r2SCAN+U+rVV10 predicts that Cs4FeSbCl12 [P4/mmm] has an electrons per atom (filled shells, Sb 5p) of 2.2, an electrons per atom (filled shells, Cl 3p) of 5.5 and a band centre from the valence band top (filled shells, Cl 3p) of -1.99 eV.
DFT (r2SCAN) predicts that orthorhombic PuNiBaS3 [Cmcm] has a sizes of spin moments (with spin-orbit coupling, Ni) of 0.65 μB, a sizes of spin moments (with spin-orbit coupling, Pu) of 4.24 μB and a net spin moment (with spin-orbit coupling) of 3.85 μB per formula unit.
r2SCAN+rVV10 predicts that triclinic C12H12BiCl3N2 [P-1] has an elastic constant (C24) of -1.8 GPa, an elastic constant (C25) of -1.2 GPa, an elastic constant (C26) of 20.8 GPa, an elastic constant (C34) of -0.5 GPa, an elastic constant (C35) of 1.1 GPa and an elastic constant (C36) of -3.7 GPa.
DFT (r2SCAN) gives monoclinic In3Ca2Si2 [C2/m] a states at the Fermi level per eV per atom of its element (Ca 3d) of 0.31, a states at the Fermi level per eV per atom of its element (In 5s) of 0.10, a states at the Fermi level per eV per atom of its element (In 5p) of 0.24 and a states at the Fermi level per eV per atom of its element (Si 3p) of 0.25.
DFT (r2SCAN) gives rhombohedral SrC2O2N2 [R3c] a gap slope with pressure of -68.2 meV/GPa, a calculated gap slope with log volume of 3.66 eV, a calculated least direct gap slope with log volume of 3.63 eV and a hydrostatic bulk modulus of 53.7 GPa.
DFT (r2SCAN) predicts that C14 FeBe2 [P63/mmc] has a bulk modulus of 154 GPa.
DFT (r2SCAN) predicts that orthorhombic CuPt2Ge [Cmcm] has an elastic constant (C44) of 55.2 GPa, an elastic constant (C55) of 69.0 GPa and an elastic constant (C66) of 47.5 GPa.
DFT (r2SCAN) predicts that tetragonal Ga4PdRu2 [I4/mmm] has a volume of 15.1 Å³ per atom.